Simulation summary

Formula, Symmetry, System, Method, Remark, Result
cubic AlSb, #216, "Sn_Al center, charge +1, no free-carrier scattering, 1e20 defects/cm³", r²SCAN + T-matrix and Boltzmann transport, this method missed its lab check on dopants that give free carriers, mean rate of pure mass-difference scattering of phonons by defects at 0.5 THz 0.042 ns⁻¹; mean rate of pure mass-difference scattering of phonons by defects at 1 THz 1.1 ns⁻¹; mean rate of pure mass-difference scattering of phonons by defects at 1.5 THz 25 ns⁻¹; mean rate of pure mass-difference scattering of phonons by defects at 2 THz 34 ns⁻¹; mean rate of pure mass-difference scattering of phonons by defects at 3 THz 17 ns⁻¹
Si-I, -, "C_i-In_Si associate, charge 0, spin 1/2, about Cs symmetry, nucleus: C with 3 Si at 1.80 to 1.83 Å, part of the defect and with the most spin", HSE, sensitive to the k-mesh, spin-up minus spin-down electron count in the atom's Voronoi cell 0.557 electrons; s-orbital spin population in the atom's PAW sphere 0.017 electrons; PAW-sphere p spin population of the atom 0.280 electrons
Sr-doped polar orthorhombic HfO2 (Pca2₁) with Sr on 6.25% of cation sites and charge-compensating vacancies on 3.12% of O sites, -, "(111) film at 0% biaxial strain, one quasi-random Hf30Sr2O62 cell", GGA-PBEsol, not checked against measurements, unit-cell edge length a 5.252 Å; unit-cell edge b 5.023 Å; c lattice parameter 5.094 Å
alpha-Al2O3, #167, "H_i-V_O associate, charge 0, spin 1/2, about C1 symmetry, nucleus: Al with 1 H at 1.65 Å and 5 O at 1.85 to 2.00 Å, 3.43 Å from the atom with the most spin", r²SCAN on HSE06 geometries, this charge is never the stable one, ²⁷Al nuclear quadrupole coupling constant (NQCC) -6.02 MHz; spin-up minus spin-down electron count in the atom's Voronoi cell 0.044 electrons
amorphous In-Ga-Zn oxide (In:Ga:Zn = 2:1:1), -, "Ga atom (bonded to 4 O at 1.83 to 1.87 Å), defect-free, quenched sample 7", r²SCAN with semicore states, "such values missed their lab check; a learned potential made the glass; the sign means little, as η is near 1", nuclear quadrupole coupling constant C_Q of ⁷¹Ga 8.2 MHz
gas-phase dissociative electron attachment e⁻ + SiH3(OiPr) → SiH2(OiPr) + H⁻, -, -, r²SCAN-D4//ωB97X-D3(BJ), not checked against measurements, thermochemical threshold at 0 K 3.02 eV
gaseous SiH(OEt)⁻, -, "doublet, anion of: ethoxohydridosilicon", ωB97X-D3(BJ), -, distance between the central Si atom and a coordinating H atom 1.563 Å; d(Si–O) 1.743 Å; ∠H–Si–O 96 deg
monoclinic CuAl, #12, "V_Cu center, the 2a Cu site, cell with β = 125°", r²SCAN, -, point-defect relaxation volume from a 240-site supercell calculation -4.9 Å^3; d_min(vacancy–Al) 2.41 Å
zinc blende Si0.5Ge0.5, #216, "lithium diffusing interstitially, an ordered alloy, path: the lowest for long-range travel, charge +1", r²SCAN, a rival form or path lies close; not checked against measurements, "migration volume (positive if pressure raises the barrier) 3.0 Å^3; strain derivative of the migration barrier for biaxial strain in the (001) plane (tensile positive) -20 meV/%; lowest (signed) strain coefficient of the migration energy among orientations, under uniaxial tension along [110] -21 meV/%; (∂Em/∂ε)_max over orientations, uniaxial stress along [110], tension positive 1 meV/%"
reaction chain-C6* → CCCCC* + C* on Ru/Si-terminated CsCl-type RuSi(110), -, chain-C6: a chain of bare carbon atoms, rev-vdW-DF2, this method missed its lab check; the surface itself rearranges; a much lower path may exist, forward activation barrier from the adsorbed reactant 2.03 eV
the gas-phase dissociative electron attachment e⁻ + CF3OH → CF3 + OH⁻, -, parent molecule: trifluoromethanol, r²SCAN-D4//ωB97X-D3(BJ), not checked against measurements, thermochemical threshold at 0 K 3.00 eV
Ag in place of one Al atom 2.1 Å below the Al/Ni-terminated NiAl(110) surface, -, -, rev-vdW-DF2, -, Ag z-coordinate relative to the top atoms of the clean slab (positive towards vacuum) -2.14 Å; off-center displacement of Ag 0.01 Å; shortest Ag–Ni distance 2.57 Å; shortest Ag–Al distance 2.82 Å; net Bader charge of Ag -0.43 e; maximal displacement magnitude among host atoms 0.16 Å
subsurface oxygen occupying an interstitial position in Al-terminated theta-CuAl2(001), -, "the most weakly bound atom of an adsorbed layer of 9.6 O atoms/nm² (7 per cell), with the others left on the surface, most stable site up to 2.15 Å deep", rev-vdW-DF2, "the layer reconstructs the surface, and other reconstructions may be lower; a host atom moved far off its site", O z-coordinate relative to the top atoms of the clean slab (positive towards vacuum) -0.89 Å; shortest O–Al distance 1.83 Å; d(O–O) to the nearest other atom of the adlayer 2.68 Å; net Bader charge of O -1.73 e
gas-phase addition reaction of RuO4 with NH3 giving RuO3(NH2)(OH), -, -, ωB97M-V on a saddle from the learned potential OrbMol-v2, not checked against measurements; DFT didn't confirm this saddle, singlet TS electronic energy with respect to the isolated reactants 145.2 kJ/mol
elementary step MoO2Br2* + * → MoOBr2* + O* on Mo(111), -, -, r²SCAN+rVV10//rev-vdW-DF2, the same calculation in rev-vdW-DF2 missed its lab check; it probably has a faster way to split, forward activation barrier from the adsorbed reactant 0.85 eV; ETS relative to the gas-phase reactant -6.30 eV
V_O with added S near the a-HfO2/a-InGa3Zn2O8 interface, -, 0.2 Å into the amorphous HfO2 from interface 1, r²SCAN, one site in one model; includes a wider rearrangement of the stack; a lower structure may be missing; not checked against measurements, "energy released on binding a free S atom, with the defect in charge state +2 both before and after 2.21 eV; Eb(S) at EF = EV of a-InGa3Zn2O8 (vs. free S atom, Eb > 0 means bound) 6.09 eV; energy gain on capture of a free S atom (positive if bound), Fermi level at the centre of the a-InGa3Zn2O8 gap 4.38 eV; energy required to remove the S atom to a free atom, with the Fermi level at the CBM of amorphous InGa3Zn2O8 2.67 eV"